Formula, Symmetry, Case, Method, Remark, Result
zinc-blende Si0.5Ge0.5, -, "point defect Ag_Si, an ordered alloy, charge -1, spin 1, about C3v symmetry, nucleus: Ge with 4 Si at 2.39 to 2.40 Å, 6.12 Å from the atom with the most spin, mean of 3 alike", r2SCAN on HSE06 geometries, the ground state is unsure, atomic spin population (Voronoi partitioning) 0.021 electrons
theta-Al2O3, C2/m, "F on O's site next to Hf on Al's site, in its lowest form at each charge", r²SCAN, the supercell may bias an open shell's anisotropy; not checked against measurements, "biaxial strain coefficient of the formation energy ((001) plane, tensile strain positive) in charge state -1, Fermi energy at the valence-band maximum -275 meV/%; linear coefficient of E_f(ε) for uniaxial stress in the [100] direction, ε > 0 in tension, charge state -1, εF at the VBM -94 meV/%"
regular Si-Si bond with added OH near the interface of Si4O5N2 on Si(001), -, at a depth of 1.0 Å in the Si from interface 1, HISS, one site in one model; a lower structure may be missing; not checked against measurements, "binding energy (positive if bound) relative to a free OH radical, Fermi level at the VBM of Si 4.77 eV; binding energy (positive if bound) relative to a free OH radical, Fermi level at mid-gap of Si 4.06 eV"
"thermal ALD of cobalt films on Co(0001) from Co(CH2CHCH2)(CO)3, with O3 as the second reactant", -, "doses: 10 Pa for 2 s then 100 Pa for 10 s, with 5 s purges", a mean-field microkinetic model on rev-vdW-DF2 (worse than guessing on published processes), "this model missed its lab check; the growth of metal is probably false, as such processes give oxides; may miss an oxide, with no Hubbard U; the model has no sink for the precursor's carbon, so any that stays limits growth; saturation is unsure, as dense layers rebuild the surface; rests on which adsorbates are assumed to crowd each other; the precursor may go on decomposing, so the real window may end far lower; the film may be impure", ALD window start temperature (temperature scan 50 to 400 °C) 100 °C
sublimation 1/2 V2(OiPr)8(s) → VC12H28O4(g), -, "P-1 phase, molecular solid, 1 formula unit in each primitive cell", PBE0-D4//rev-vdW-DF2, the same calculation in rev-vdW-DF2 missed its lab check on differences between like compounds, electronic sublimation energy (no vibrational corrections) 107.1 kJ mol⁻¹; ΔH_sub(298 K) 102.6 kJ mol⁻¹
HCHO adsorbed on Ir(111) precovered with 1.9 hfac per nm², -, "1.61 nm² cell, hfac: hexafluoroacetylacetonate", optB88-vdW//rev-vdW-DF2, the same calculation in rev-vdW-DF2 missed its lab check on clean surfaces, Ead (negative = bound) -1.03 eV
H-terminated Si(100)-(2×1) with one H per dimer atom, -, "reaction Si-H* + Sb(NMe2)3 → Si-Sb(NMe2)2* + HNMe2 (ligand exchange on a hydrogen-ended surface), cell cross-section 1.18 nm² parallel to the surface", RPBE//r2SCAN+rVV10, not checked against measurements; includes a rearrangement after desorption, "energetic span of the reaction path, desorption included (largest rise from any state to a later one) 1.16 eV"
near-interface O vacancy in Al2O3/In0.5Ga0.5As(110), -, "distance to interface 1: 0.3 Å, in the a-Al2O3 that adjoins the (110)-oriented top surface of In0.5Ga0.5As there", HSE, one site in one model; shallow levels aren't counted; includes a wider rearrangement of the stack, defect charge q stable over the whole In0.5Ga0.5As bandgap 0.00 e
β-Si3N4 (0001) surface without adsorbates, -, "C atom (bonded to 2 H and C, and to N of the surface) of intact adsorbed C2H4, adsorbate coverage of 0.67 per nm²", r2SCAN+rVV10, "the surface is metastable, as it has a lower form", carbon–hydrogen bond length 1.09 Å; C-C bond distance 1.53 Å; carbon–nitrogen bond distance to the surface 1.50 Å; height h above the top non-H atom of the adsorbate-free slab 1.0 Å
the reaction MoOCl4* → MoOCl3* + Cl* on Mo(321) precovered with 7.2 CH3 per nm², -, 1.11 nm² cell, rev-vdW-DF2, "this method missed its lab check on clean surfaces' barriers; the saddle has no imaginary mode on a rigid slab; the layer rearranges into a higher form than its reference, and a lower one may exist; the search may have missed a lower arrangement of the layer; any barrier to entering the layer is left out", apparent activation energy relative to the gas-phase reactant -3.00 eV
(101) surface of α-cristobalite SiO2 with 4.9 Q³ silanols/nm², -, "band of the O-H stretch of hydrogen-bonded OH bonded to Si (one mode per cell) at the reacting site before the step O-HfCl(OH)2* + H2O → O-Hf(OH)3* + HCl (earlier: HfCl4 binds at O-H and loses Cl as HCl, then H2O replaces the grafted group's Cl with OH, releasing HCl (twice)), cell covering 1.6 square nanometres", GGA-PBEsol, -, avg. bond length (stretching bonds) 1.002 Å
unsupported (100) nanosheet comprising 6 cationic layers of orthorhombic Pca21-HfO2, -, "polar axis: c, supercell: 1×2 (51 Å²), surfaces: bare, defects per supercell: 1 Be_Hf + 1 V_O, dopant position: outermost cation layer", one-shot HSE06 on r2SCAN+rVV10 orbitals and geometries, not checked against measurements; the doped film is only metastable, "dopant solution energy per Be atom, wurtzite BeO consumed and monoclinic HfO2 released 0.251 eV per Be"
"clean GaP(001)-(2×4), heterodimer-terminated", -, "reaction H2O(g) → OH* + H* (dissociative adsorption; OH goes to the Ga atom and H to the P atom) at the two atoms of one dimer (bare Ga and bare P), calculated in a cell of 2.36 square nanometers", r2SCAN+rVV10, not checked against measurements, initial-state adsorption energy ΔE_ads (negative if energetically favourable) -0.61 eV; ΔE from reactants at infinite separation to product -0.82 eV
cubic yttrium sesquioxide, -, "point defect Ca_Y, Y site type: 6 × O at mean 2.28 Å, spin polarization 2 μB at q = +1 and 1 μB at q = 0", HSE, the same atoms are lower as another defect, "generalized coordinate change ΔQ, charge states +1/0 2.66 amu^½ Å; largest shift in atomic position between the relaxed +1 and 0 charge states 0.15 Å"
ordered Hf0.5Zr0.5O2, "Pc, no. 7", "point defect Y_Hf, polar orthorhombic phase, Hf and Zr in alternate (001) planes, charge +1, spin 1, about C1 symmetry, nucleus: Zr with 7 O at 2.06 to 2.24 Å, 4.21 Å from the atom with the most spin", PBEsol on HSE06 geometries, "a lower, rearranged state exists; the defect's images may have set the spin's place; the isotropic part is numerically unsure by about 3 MHz; the isotropic part lacks core polarization", isotropic component of the ⁹¹Zr hyperfine tensor 5.02 MHz
amorphous Ga-Zn oxide (Ga:Zn = 1:1), -, "O atom (neighbours Ga at 1.81 Å (which has 4 O), Zn at 1.92 Å (4 O), Ga at 1.95 Å (5 O)), defect-free, quenched sample 4, 1 eV broadening, energy scale calibrated to ZnO's measured peak", r2SCAN with a full core hole, such values missed their lab check; a learned potential made the glass, position of the 5th of 5 absorption peaks at the O K edge 546.8 eV
titanium carbosilicide, "P63/mmc, no. 194", point defect Ga_i, optB86b-vdW on r2SCAN geometries, not checked against measurements; it pushes an atom of Si off its site, solution energy of Ga relative to bulk Ga 1.26 eV
the reaction Ru(cymene)(tmm)* → Ru(CH2C(CH)CH2)(cymene)* + H* on Ru(0001) precovered with 1.9 tmm per nm², -, "1.59 nm² cell, cymene: p-cymene, tmm: trimethylenemethane", RPBE//rev-vdW-DF2, "the barrier may be too low, as DFT didn't follow the whole path; the clean surface's value is doubtful; it binds differently on the clean surface", "change in transition-state energy from the clean surface, with both energies relative to the gas 1.48 eV"
"Zn0.67Mg0.33O with 16.7% cation-site Sr doping in the layered-hexagonal (h-BN-type) phase, layers held planar", -, "0 GPa, Zn24Mg16Sr8O48 quasirandom supercell, single configuration", DFT-LDA, not checked against measurements, relative energy (wurtzite phase = 0) 62.5 meV per formula unit
Cl-passivated Ge(001)-(2×1), -, "reaction P(SiH3)3(g) + Cl* → P(SiH3)2* + SiH3Cl(g) (exchange with a surface group; the two bonds swap partners) at a surface Ge atom, cell cross-section 2.56 nm² parallel to the surface", RPBE//r2SCAN+rVV10, not checked against measurements, "binding energy before reaction (negative if bound) 0.76 eV; E(separated products) − E(separated reactants) 0.43 eV; reaction energy ΔE, separated reactants → adsorbed products (before desorption) 1.75 eV"
(100) face of MgO with no adsorbed species, -, "one impact of a neutral 5 eV H atom, polar angle 0°, impact parameter 1.09 Å relative to the outermost O and 1.11 Å relative to the outermost Mg, 0 K, depth referenced to the highest host atom (negative above)", r2SCAN molecular dynamics, "the total energy wasn't well conserved; one trajectory, not a mean", kinetic energy of the target slab 11.9 fs into the simulation 0.54 eV; kinetic energy of the target slab 15.4 fs into the simulation 0.97 eV; kinetic energy of the target slab 55.2 fs into the simulation 1.84 eV; kinetic energy of the target slab 106.2 fs into the simulation 1.94 eV; kinetic energy of the target slab 156.6 fs into the simulation 1.90 eV; kinetic energy of the target slab 217.4 fs into the simulation 2.09 eV
gaseous AlH2(NCO), -, name: dihydrido(isocyanato)aluminium, binary-encounter-Bethe (BEB) theory on Hartree-Fock orbitals with an ωB97M-V threshold, this method missed its lab check, peak electron-impact total ionization cross section (TICS) 7.54 Å²
"bare NiSi(010), in the setting Pnma, whose b is the shortest axis", -, "surface Ni atom (bonded to 5 Si, and to I of the adsorbate; 0.1 Å above the adsorbate-free surface's top heavy atom) beside reacted TiI4 (split into I2Ti (on Ni and Si), I (on Si) and I (on Ni)), coverage 0.89 per nm²", r2SCAN+rVV10, "the thin slab distorts; the surface is metastable, as it has a lower form; other products may be lower", Ni-Si bond length (min) 2.33 Å; largest bond length d(Ni–Si) 2.55 Å; length of the Ni-I bond to the adsorbed species 2.64 Å
amorphous InZnO_x (In/Zn = 1/2), -, "O atom (bonded to 2 In and 2 Zn; 2.97 Å from the defect) at an O vacancy holding one H (charge +1; as H on metal; the missing O was bonded to 2 In and 2 Zn; nearest metals Zn at 2.0 Å, In at 2.1 Å, Zn at 2.1 Å, In at 2.5 Å and Zn at 2.9 Å)", r²SCAN, such values missed their lab check; a learned potential made the glass, ¹⁷O quadrupole coupling C_Q (eQV_zz/h) -2.34 MHz; quadrupolar asymmetry parameter ηQ 0.65